First-principles data

RbK2RuO4 in I-4 by DFT-r2SCAN → largest local spin moment inside an integration sphere 0.48 Bohr magnetons
Na3USn2Te6 in C2/m by r2SCAN+rVV10 → largest local spin moment inside an integration sphere 1.81 Bohr magnetons
Ti5O9 in P-1 by r2SCAN+U → largest local spin moment inside an integration sphere 0.61 Bohr magnetons
TiCu5Zn4 in P4/mmm by DFT-r2SCAN → largest local spin moment inside an integration sphere 0.64 Bohr magnetons
Ti6Sn5 in P63/mmc by DFT-r2SCAN → largest local spin moment inside an integration sphere 0.40 Bohr magnetons, E(best non-AM order) − E(best AM order) -4.0 meV per magnetic atom
FrFeMo2O8 in P-3 by r2SCAN+U → largest local spin moment inside an integration sphere 4.05 Bohr magnetons
TaMnAl in R-3m by DFT-r2SCAN → largest local spin moment inside an integration sphere 2.81 Bohr magnetons, E(best non-AM order) − E(best AM order) -19 meV per magnetic atom
MnRuPdAl in F-43m by DFT-r2SCAN → largest local spin moment inside an integration sphere 3.83 Bohr magnetons